amorphous SiO$_2$ with 4.1×10¹⁴ OH/cm², reaction O-H* + Ta(NtBu)(NMe2)3 → O-Ta(NHtBu)(NMe2)3* (Ta(NtBu)(NMe2)3 = (tert-butylimido)tris(dimethylamido)tantalum), 1.45 nm² supercell, gas pressure 10 Pa / transition-state theory on rev-vdW-DF2//r2SCAN+rVV10 (remark: this method missed its lab check on sticking probabilities; no saddle was found; one patch of a glass that a learned potential made; the product can fall back, so it assumes a further step that takes 1 s; the reference surface relaxed to a lower form; the slab has a lower form) / log10 of the net rate per site in s⁻¹ at 150 °C, ignoring competing reactions 4.1 / log10 of the net rate per site in s⁻¹ at 250 °C, ignoring competing reactions 3.3 / log10 of the net rate per site in s⁻¹ at 350 °C, ignoring competing reactions 0.1 / log10 of the net rate per site in s⁻¹ at 450 °C, ignoring competing reactions -2.3
β-Si3N4(0001) with 6.0 OH and 6.0 NH per nm², reaction O-H* + Ru(PhEt)(Et-chd) → O-Ru(PhEt)(Et-chd·H)* (Ru(PhEt)(Et-chd) = (1-ethyl-1,4-cyclohexadiene)(ethylbenzene)ruthenium), 1.50 nm² cell, gas at 10 Pa / transition-state theory on rev-vdW-DF2//r2SCAN+rVV10 (remark: this method missed its lab check on sticking probabilities; a lower path may exist; the product can fall back, so it assumes a further step that takes 1 s; the slab has a lower form) / log10 of the net rate per site in s⁻¹ at 150 °C, ignoring competing reactions -15.4 / log10 of the net rate per site in s⁻¹ at 250 °C, ignoring competing reactions -15.5 / log10 of the net rate per site in s⁻¹ at 350 °C, ignoring competing reactions -15.6 / log10 of the net rate per site in s⁻¹ at 450 °C, ignoring competing reactions -15.7